ωB97X-D3(BJ) predicts that the gas-phase abstraction MoOCl4 + CH3 → MoOCl3 + CH3Cl has a 298 K reaction entropy at 1 bar of 34.7 J/(mol K) and a reaction zero-point energy change ΔE_ZPE of 16.5 kJ/mol. ωB97X-D3(BJ) predicts that the gas-phase oxidative addition Ru(CH3)Cp(CO) + NH3 → RuH(CH3)(NH2)Cp(CO) (remark: a species has a lower, rearranged form) has a 298 K reaction entropy at 1 bar of -163.0 J/(mol K) and a reaction zero-point energy change ΔE_ZPE of 8.3 kJ/mol. ωB97X-D3(BJ) predicts that the gas-phase abstraction Rh(Me-amd)(CO)2 + OH → Rh(CH3NC(CH2)NCH3)(CO)2 + H2O (Me-amd: N,N'-dimethylacetamidinate) has a 298 K reaction entropy at 1 bar of -2.6 J/(mol K) and a reaction zero-point energy change ΔE_ZPE of -2.2 kJ/mol. ωB97X-D3(BJ) predicts that the homogeneous gas reaction OsO₄ + H₂ → OsH(O)₃(OH) (addition route) (remark: a species has a lower, rearranged form) has a 298 K reaction entropy at 1 bar of -98.0 J/(mol K) and a reaction zero-point energy change ΔE_ZPE of 25.5 kJ/mol. ωB97X-D3(BJ) predicts that the gas-phase proton-transfer reaction TaBr₅ + HCOOH → Ta(HCOO)Br₄ + HBr has a 298 K reaction entropy at 1 bar of -24.9 J/(mol K) and a reaction zero-point energy change ΔE_ZPE of -11.0 kJ/mol. ωB97X-D3(BJ) gives the gas-phase reaction Hf(CH3)2Cp2 + SiCl(OSiH3)3 → Hf(CH3)Cp2Cl + Si(CH3)(OSiH3)3 (second reactant: a molecular model of a chloride; surface modeled: silica) a 298 K reaction entropy at 1 bar of -24.3 J/(mol K) and a reaction zero-point energy change ΔE_ZPE of 6.7 kJ/mol. ωB97X-D3(BJ) predicts that the gas-phase protolysis WH2Cp2 + CH3OH → WH(CH3O)Cp2 + H2 has a 298 K reaction entropy at 1 bar of -49.1 J/(mol K) and a reaction zero-point energy change ΔE_ZPE of -18.6 kJ/mol. ωB97X-D3(BJ) gives the gas-phase reaction RuO4 + Si(NH2)3 → RuO3 + Si(O)(NH2)3 (second reactant: a molecular model of a K centre, which is a threefold Si with an unpaired electron; surface modeled: silicon nitride) (remark: the pair has a much lower bound form, so the molecule may stay on the site instead) a 298 K reaction entropy at 1 bar of 21.0 J/(mol K) and a reaction zero-point energy change ΔE_ZPE of -2.7 kJ/mol. ωB97X-D3(BJ) predicts that the gas-phase oxidative addition Rh(acac) + H2O → RhH(acac)(OH) (acac: acetylacetonate) (remark: a ground state's spin is unsure) has a 298 K reaction entropy at 1 bar of -156.7 J/(mol K) and a reaction zero-point energy change ΔE_ZPE of 4.5 kJ/mol. ωB97X-D3(BJ) gives the gas-phase oxidative addition Ir(acac)(cod) + SiH4 → IrH(SiH3)(acac)(cod) (acac: acetylacetonate, cod: 1,5-cyclooctadiene) a 298 K reaction entropy at 1 bar of -139.5 J/(mol K) and a reaction zero-point energy change ΔE_ZPE of 10.2 kJ/mol. ωB97X-D3(BJ) (ωB97X-V for some structures) gives the gas-phase oxidative addition MoCp(CO)(NO) + HCl → MoHCpCl(CO)(NO) a 298 K reaction entropy at 1 bar of -148.6 J/(mol K) and a reaction zero-point energy change ΔE_ZPE of 9.9 kJ/mol. ωB97X-D3(BJ) gives the gas-phase reaction MoOF4 + Si(OH)(CH3)(OSiH3)2 → MoO(OSi(CH3)(OSiH3)2)F3 + HF (second reactant: a molecular model of a silanol beside a methyl; surface modeled: a low-k organosilicate) (remark: the new group bends back onto the metal, which a surface may not allow) a 298 K reaction entropy at 1 bar of -56.8 J/(mol K) and a reaction zero-point energy change ΔE_ZPE of -3.1 kJ/mol. ωB97X-D3(BJ) gives the gas-phase insertion MoO2F2 + SiF2 → MoO2(SiF3)F (remark: a species has a lower, rearranged form) a 298 K reaction entropy at 1 bar of -155.4 J/(mol K) and a reaction zero-point energy change ΔE_ZPE of 7.4 kJ/mol. ωB97X-D3(BJ) gives the gas-phase silylation ScCp2Cl + SiH4 → Sc(SiH3)Cp2 + HCl a 298 K reaction entropy at 1 bar of 5.0 J/(mol K) and a reaction zero-point energy change ΔE_ZPE of -6.2 kJ/mol. ωB97X-D3(BJ) predicts that the gas-phase reaction WF6 + cyclo[OSiH2OSiH2OSiH2] → W(OSiH2OSiH2OSiH2F)F5 (second reactant: a molecular model of a siloxane ring of three Si; surface modeled: silica) has a 298 K reaction entropy at 1 bar of -125.5 J/(mol K) and a reaction zero-point energy change ΔE_ZPE of 2.1 kJ/mol. ωB97X-D3(BJ) gives the gas-phase ligand exchange MoH2Cp2 + AlCl3 → MoHCp2Cl + AlHCl2 a 298 K reaction entropy at 1 bar of 9.4 J/(mol K) and a reaction zero-point energy change ΔE_ZPE of -1.1 kJ/mol. ωB97X-D3(BJ) gives the gas-phase abstraction SiHCl3 + SiCl3 → SiHCl2 + SiCl4 a 298 K reaction entropy at 1 bar of -6.0 J/(mol K) and a reaction zero-point energy change ΔE_ZPE of -2.0 kJ/mol. ωB97X-D3(BJ) gives the homogeneous gas reaction in which MoF₆ and BH₃ swap ligands to yield MoHF₅ and BH₂F a 298 K reaction entropy at 1 bar of 36.7 J/(mol K) and a reaction zero-point energy change ΔE_ZPE of 7.1 kJ/mol. ωB97X-D3(BJ) predicts that the gas-phase protolysis Ni(acac)2 + CH3OH → Ni(CH3O)(acac) + Hacac (Hacac: acetylacetone (enol), acac: acetylacetonate) (remark: a ground state's spin is unsure) has a 298 K reaction entropy at 1 bar of 27.5 J/(mol K) and a reaction zero-point energy change ΔE_ZPE of 0.7 kJ/mol. ωB97X-D3(BJ) gives the insertion TaF₅(g) + SiF₂(g) → Ta(SiF₃)F₄(g) a 298 K reaction entropy at 1 bar of -150.6 J/(mol K) and a reaction zero-point energy change ΔE_ZPE of 7.9 kJ/mol. ωB97X-D3(BJ) predicts that the homogeneous gas reaction in which IrCl₃ and BH₃ swap ligands to yield IrHCl₂ and BH₂Cl has a 298 K reaction entropy at 1 bar of 13.2 J/(mol K) and a reaction zero-point energy change ΔE_ZPE of 1.6 kJ/mol. ωB97X-D3(BJ) predicts that the gas-phase reaction HN(CH3)2 + Si(OH)(OSiH3)3 → H2O + Si(OSiH3)3(N(CH3)2) (second reactant: a molecular model of a lone silanol; surface modeled: silica) has a 298 K reaction entropy at 1 bar of -28.0 J/(mol K) and a reaction zero-point energy change ΔE_ZPE of -6.2 kJ/mol. ωB97X-D3(BJ) predicts that the gas-phase reaction Hf(CH3)2Cp2 + cyclo[NHSiH2NHSiH2] → Hf(cyclo[NSiH2NHSiH2])(CH3)Cp2 + CH4 (second reactant: a molecular model of a silazane ring of two Si; surface modeled: silicon nitride) (remark: a structure keeps a stray imaginary mode) has a 298 K reaction entropy at 1 bar of -36.5 J/(mol K) and a reaction zero-point energy change ΔE_ZPE of 2.7 kJ/mol. ωB97X-D3(BJ) gives the homogeneous gas reaction in which SiHCl₃ and Si₂H₆ swap ligands to yield SiH₂Cl₂ and SiH₃SiH₂Cl a 298 K reaction entropy at 1 bar of 20.4 J/(mol K) and a reaction zero-point energy change ΔE_ZPE of 2.2 kJ/mol.